compound  space group  system  theory  remark  result
amorphous SiO2/monolayer MoS2 stack  -  S atom (bonded to 3 Mo at 2.35 to 2.36 Å; 1.0 Å from the defect's centre; 1.6 Å into the monolayer MoS2 from the interface) at an S vacancy (charge 0; 1.5 Å into the monolayer MoS2 from the interface) in a stack  PBEsol ΔSCF on HSE06+D3(BJ) geometries  atoms' shifts narrowly missed their lab check; one small model of the interface; includes a wider rearrangement of the stack; atoms move off their sites  change in the same atom's S 2p binding energy on introducing the defect -0.10 eV; initial-state contribution to the S 2p core-level shift relative to the same atom without the defect -0.13 eV; final-state relaxation contribution to the S 2p BE shift vs. the same atom with no defect 0.03 eV
wurtzite-structure AlN containing 16.7 at.% calcium and 16.7 at.% titanium relative to total cations  -  (0001) film with εxx = εyy = -3% in the film plane, one Al32Ca8Ti8N48 SQS supercell, all dipoles reversed together via the layered hexagonal structure  r2SCAN+rVV10  -  average volume per cation in the transition-state structure 21.33 Å³; c/a ratio at the saddle point 1.573; computed energy band gap (at the transition state) 1.55 eV
wurtzite AlN  P63mc  Tc on Al's site, net spin 1 μB at charge +1 and 0 μB at charge 0  DD-r2SCAN  such values missed their lab check  0 K emission peak width (FWHM) for capture of a CBM electron by the +1 charge state 0.51 eV; PL FWHM (0 K, hole capture, initial charge 0) 0.51 eV
monoclinic HfO2  -  complex formed by Nb incorporated on the Hf sublattice and Y incorporated on the Hf sublattice, most stable geometry for each charge state  DFT (r2SCAN)  its two charges lie on unlike sites or axes; not checked against measurements  charge-state transition level (0/−1) referenced to the VBM 3.40 eV; pressure dependence of the (0/-1) level above EV, d(ET − EV)/dP 17 meV/GPa; ∂(E_CBM − ε(0/-1))/∂P -12 meV/GPa
β-Si3N4 (0001) with surface densities of 6.0 nm⁻² for NH2 and 6.0 nm⁻² for NH  -  N atom (in a molecule with no bond to the surface; bonded to 2 N; accepting an H bond from N) of intact adsorbed benzotriazole, at a coverage of 0.67/nm²  r2SCAN ΔSCF on r2SCAN+rVV10 geometries  not checked against measurements  core-level N 1s binding-energy shift (relative to N bonded to 2 N in gaseous benzotriazole) -1.69 eV; initial-state part of the N 1s shift (relative to N bonded to 2 N in gaseous benzotriazole) -0.72 eV; final-state (screening) part of the N 1s shift (relative to N bonded to 2 N in gaseous benzotriazole) -0.97 eV
gaseous BH(iPr)2  -  name: diisopropylborane  ωB97M-V//ωB97X-D3(BJ)  -  ΔE_relax (cation, neutral geometry → cation geometry) -0.80 eV
Sb in place of one Ru atom 0.3 Å below the Ru(10-11) surface  -  -  rev-vdW-DF2  -  Sb height above the topmost atoms of the clean surface 0.32 Å; Sb off-centering distance 0.62 Å; shortest Sb–Ru distance 2.66 Å; q_Bader(Sb) 0.23 e; max. host atom displacement 0.10 Å
AlH2F adsorbed on Al-terminated D023-ZrAl3(110)  -  -  r2SCAN+rVV10//rev-vdW-DF2  the same calculation in rev-vdW-DF2 missed its lab check on binding energies  harmonic free energy of adsorption at 10 Pa and 200 °C -1.03 eV; harmonic free energy of adsorption at 10 Pa and 300 °C -0.77 eV; harmonic free energy of adsorption at 10 Pa and 400 °C -0.52 eV
dissociative electron attachment to gas-phase SeH(NiPr2) forming NiPr2⁻ and SeH  -  -  r2SCAN-D4//ωB97X-D3(BJ)  not checked against measurements  thermochemical threshold Eth(0 K) 1.06 eV
amorphous indium gallium zinc oxide with an atomic ratio of In:Ga:Zn = 10:1:1  -  O atom (bonded to 4 In at 2.09 to 2.30 Å) (the lower in coupling of 2 such), pristine structure from quench run 6  HSE06 on r2SCAN geometries  such values missed their lab check; a learned potential made the glass  ¹⁷O QCC (C_Q) 2.01 MHz
hexagonal WSe2  P63/mmc  2H polytype, [10-10] uniaxial tension, all other stress components zero  r2SCAN+rVV10  -  interatomic distance of the most elongated W-Se neighbor pair at 12.5% strain in tension 2.653 Å; interatomic distance of the most elongated W-Se neighbor pair at 15% strain in tension 2.683 Å; interatomic distance of the most elongated W-Se neighbor pair at 17.5% strain in tension 2.716 Å; interatomic distance of the most elongated W-Se neighbor pair at 20% strain in tension 2.753 Å; interatomic distance of the most elongated W-Se neighbor pair at 22.5% strain in tension 2.794 Å; interatomic distance of the most elongated W-Se neighbor pair at 25% strain in tension 2.842 Å
OH⁻-induced splitting of the Zr–N bond in the oxidized zirconium nitride surface model ZrF3-NH2 under aqueous conditions  -  extra explicit H2O: 3, etchant: 1 mol/L, reaction type: hydrolysis  ωB97M-V/C-PCM//B3LYP-D4  this method missed its lab check; the metal has fewer neighbors than in many solids, so may react far more easily than its film; the metal may hold too few waters; ωB97M-V's barriers on metals are below measured ones  activation free energy at 25 °C (largest rise from the reactants or any earlier minimum) 59.7 kJ mol⁻¹; log10 of the Eyring rate constant per bond (s⁻¹) at 25 °C and 1 M etchant 2.3
amorphous In-Zn oxide (In:Zn = 1:1)  -  O atom (bonded to 4 Zn; 3.49 Å from the defect) at an O vacancy (charge +2; the missing O was bonded to 1 In and 2 Zn; nearest metals Zn at 2.0 Å, In at 2.1 Å, Zn at 2.4 Å, Zn at 3.4 Å and Zn at 3.4 Å)  DFT (r2SCAN)  such values missed their lab check; a learned potential made the glass; includes a lasting rearrangement of the glass  ¹⁷O QCC (C_Q) -1.79 MHz; quadrupolar asymmetry 0.69
single Mg adatom on 4H-SiC(0001), with one H on each top Si atom  -  unreacted with the surface  r2SCAN+rVV10  this method missed its lab check  energy gain on adsorption of an isolated atom, E(slab) + E(free atom) − E(adatom/slab) 0.10 eV
interstitial hydrogen near the interface between amorphous HfO2 and monolayer WS2  -  0.4 Å into the monolayer WS2 from interface 2, bonded to 1 O at charge +1, bonded to 1 Hf at charge -1, Fermi level at the VBM of monolayer WS2, against H2 molecules  r2SCAN+rVV10  one site in one model; not checked against measurements  formation energy of the +1 charge state -1.92 eV; formation energy of the 0 charge state 1.83 eV; formation energy of the -1 charge state 2.89 eV
In-Zn-O in the amorphous phase (In:Zn at. ratio 5:1)  -  O atom (bonded to 3 In and 1 Zn; 3.83 Å from the defect) at interstitial H (charge +1; as a hydroxyl; nearest metals In at 2.6 Å, In at 2.8 Å, In at 2.9 Å, In at 2.9 Å and In at 3.1 Å)  DFT (r2SCAN)  not checked against measurements; a learned potential made the glass; without the cell's charged background, about 0.2 eV higher per unit of positive charge; with the core hole its sign may differ  initial-state oxygen 1s core-electron binding energy minus its mean value in the film without defects 0.13 eV; initial-state oxygen 1s core-electron binding energy minus that of the same atom without the defect 0.03 eV